DFT results

Task: estimate the HSE06 result for a Sn atom occupying a Ti lattice site in TiS$_{2}$ (I4$_{1}$/amd) (1 in 8).
Answer: calculated maximum gap around the Fermi energy 0.476 eV and calculated E$_{gap}$ (HOMO-LUMO) 0.476 eV
In the lab, undoped TiS2 (P-3m1) shows a band gap of 0.2 eV (approximate, degenerate semiconductor).

Task: estimate the PBEsol result for MnCr$_{3}$Co$_{4}$Ge$_{4}$ (C2/m).
Answer: mean atomic volume 11.8 Å³ per atom

Task: estimate the PBEsol result for a neutral Ni vacancy (site 1 of 3) in MoNi7 (P-6m2) (24-atom cell, Mo-rich).
Answer: formation energy E$_{f}$ 1.56 eV

Q: What does PET-OMat-S (machine-learned potential) give for a W atom occupying a Ga lattice site in B2 CoGa (1 in 16)?
A: The energy of substitution is 0.96 eV.

Q: What does HSE06 give for a neutral Sb vacancy in a sheet of MnSbTe (36-atom cell)?
A: The average DOS within approximately ±0.4 eV of the Fermi level is 0.345 states/eV per atom, the spin polarisation near the Fermi level is 31.30 %, the total magnetization of the cell is 37.83 μB and the maximum spin magnetic moment on a single atom is 3.925 μB.

Task: estimate the Stillinger-Weber (force field) result for Hg3STe2 (I-4m2).
Answer: mean atomic volume 30.6 Å³ per atom

Task: estimate the PET-MAD-S 1.6 (machine-learned potential) result for the LaRuZn(10$\bar{1}$0) surface (P$\bar{6}$2m) (12.0 Å film).
Answer: specific surface energy 1.13 J m⁻²

Q: What does HSE06 give for Ni substituting for Pt in NbPt2 (Immm) (1 in 18) (remark: doubtful: it includes the strain energy of another functional's geometry)?
A: The energy of substitution is 1.00 eV.

Q: What does r2SCAN give for Sr$_{3}$HfRu$_{2}$O$_{9}$ (P$\bar{3}$m1)?
A: The mean atomic volume is 12.7 Å³ per atom.

Q: What does r2SCAN+rVV10 give for the LaNiCuSi$_{2}$(100) surface (P4/nmm) (6.1 Å film)?
A: The specific surface energy is 1.74 J m⁻².

Task: estimate the HSE06 result for neutral Ge on the Sn site (3-fold site) in ordered Sn$_{0.25}$Ge$_{0.75}$S$_{0.5}$Se$_{0.5}$ (Cm) (32-atom cell).
Answer: calculated maximum gap around the Fermi energy 1.434 eV and calculated E$_{gap}$ (HOMO-LUMO) 1.434 eV

Q: What does r2SCAN give for a Ti atom occupying a Rh lattice site in CsCl-type RhAl (1 in 16)?
A: The lattice parameter along the a axis is 2.991 angstrom, the ⟨d⟩ from the doped site to its 8 NNs is 2.642 angstrom and the per-atom volume change ΔV/V$_{0}$ is 1.336 %.